crystal & space group & functional & result \\
\hline
MoReS4 & P-6m2 & rev-vdW-DF2 & cell volume per atom 17.7 Å³ per atom \\
MoPtCo & P21/m & DFT (r2SCAN) & magnetic moment 0.35 μB/atom \\